When an O atom (bonded to 2 In and 1 Zn; 3.49 Å from the defect) at an O vacancy holding one H (charge -1; as H on metal; the missing O was bonded to 1 In, 1 Ga and 2 Zn; nearest metals In at 1.7 Å, In at 2.1 Å, Zn at 2.2 Å, Ga at 2.7 Å and Zn at 3.2 Å) in amorphous phase of In-Ga-Zn-O with 1:1:2 cation stoichiometry is calculated with LAK on r2SCAN geometries (remark: such values missed their lab check; a learned potential made the glass; metals trap two of the electrons, and in HSE06 such forms are almost never as stable as charge +1; includes a lasting rearrangement of the glass), the quadrupole coupling C_Q of ¹⁷O is 2.65 MHz. When wz-Al0.75Sc0.25N alloyed with P at an anion fraction of 2.08% (stress-free, one quasi-random Al36Sc12PN47 cell) is calculated with DFT (LDA) (remark: not checked against measurements), the lattice constant a is 3.221 Å and the lattice constant c is 4.949 Å. We ran transition-state theory on r2SCAN+rVV10 on the reaction [C4H9S]* + Ru(C6H6)(chd) → [C4H9S]Ru(C6H6)* + chd (Ru(C6H6)(chd) = (benzene)(1,3-cyclohexadiene)ruthenium) at a full inhibitor layer of butanethiol (bound by BuSH → C4H9S* + ½ H2; 5.7 per nm²), less one molecule per cell, on bare Ru(0001) (1.57 nm² cell, gas at 10 Pa) (remark: not checked against measurements; from a constrained structure, not a true saddle; the final products' energy is unknown; with estimated vibrations) and found that its log10 of the net rate per site in s⁻¹, ignoring competing reactions (150 °C) is -39.5, its log10 of the net rate per site in s⁻¹, ignoring competing reactions (250 °C) is -32.2 and its log10 of the net rate per site in s⁻¹, ignoring competing reactions (350 °C) is -27.2. When an In atom (bonded to 5 O; 3.92 Å from the defect) at an O vacancy holding one H (charge +1; as H on metal; the missing O was bonded to 2 In and 1 Zn; nearest metals Zn at 1.8 Å, In at 2.1 Å, In at 2.1 Å, Ga at 3.3 Å and Zn at 3.5 Å) in amorphous phase of InGaZnO4 (3 K/ps quench) is calculated with DFT (r2SCAN) (remark: not checked against measurements; a learned potential made the glass; without the cell's charged background, about 0.2 eV higher per unit of positive charge; with the core hole its sign may differ), the initial-state In 1s binding-energy shift (relative to its element's mean in the defect-free film) is -0.06 eV and the initial-state In 1s binding-energy shift (relative to the same atom without the defect) is 0.17 eV. When an O atom (bonded to 3 In and 1 Zn; 3.82 Å from the defect) at an O vacancy holding one H (charge +1; as H on metal; the missing O was bonded to 2 In, 1 Ga and 1 Zn; nearest metals Ga at 2.0 Å, In at 2.3 Å, In at 2.5 Å, Zn at 2.5 Å and In at 3.4 Å) in amorphous phase of In-Ga-Zn-O with 5:1:3 cation stoichiometry is calculated with DFT (r2SCAN) (remark: not checked against measurements; a learned potential made the glass; without the cell's charged background, about 0.2 eV higher per unit of positive charge; with the core hole its sign may differ), the initial-state O 1s binding-energy shift (relative to its element's mean in the defect-free film) is 0.22 eV and the initial-state O 1s binding-energy shift (relative to the same atom without the defect) is 0.08 eV. We ran B2GP-PLYP-D3(BJ)//ωB97X-D3(BJ) on the gas-phase electron-impact dissociative ionization ReO2Br + e⁻ → Br⁺ + ReO2 + 2e⁻ (remark: not checked against measurements) and found that its thermochemical threshold energy at 0 K is 16.05 eV. When an O atom (bonded to 1 In and 3 Zn; 3.99 Å from the defect) at interstitial H (charge -1; as H on metal; nearest metals Zn at 1.7 Å, Zn at 1.7 Å, In at 2.6 Å, Zn at 2.8 Å and Zn at 3.0 Å) in amorphous In-Zn oxide (In:Zn = 1:3) is calculated with DFT (r2SCAN) (remark: not checked against measurements; a learned potential made the glass; usually not the lowest form at this charge; includes a lasting rearrangement of the glass; without the cell's charged background, about 0.2 eV higher per unit of positive charge; with the core hole its sign may differ), the initial-state O 1s binding-energy shift (relative to its element's mean in the defect-free film) is 0.07 eV and the initial-state O 1s binding-energy shift (relative to the same atom without the defect) is -0.01 eV. We ran ωB97M-V//ωB97X-D3(BJ) on the gas-phase dissociation GeCl2(NMe2)⁺ → GeCl2 + NMe2⁺ (remark: not checked against measurements; a ground state's spin is unsure; the ion is taken intact, though it has a lower isomer) and found that its dissociation energy at 0 K is 2.60 eV.